Calculated properties

crystal, symmetry, system, theory, remark, ⁶⁹Ga nuclear quadrupole coupling eQV_zz/h [MHz]
wurtzite GaN, P63mc, "vacancy of N, charge 0, spin 1/2, about Cs symmetry, nucleus: Ga with 4 N at 1.94 to 1.95 Å, 5.57 Å from the atom with the most spin, mean of 4 alike", PBEsol on HSE06 geometries, "the sign means little, as η is near 1", -2.06